1. SrCa2O3 (P-3m1): r2SCAN computed band gap 3.9 eV
2. Sn2Te3 (R-3m): r2SCAN computed band gap 0.0 eV
3. Ba7Sr6Cd(O2)14 (P-1): r2SCAN electronic permittivity by r2SCAN 3.35
4. beta-NaFeO2-type MgSiN2 (010): r2SCAN+rVV10 surface energy 2.4 J/m2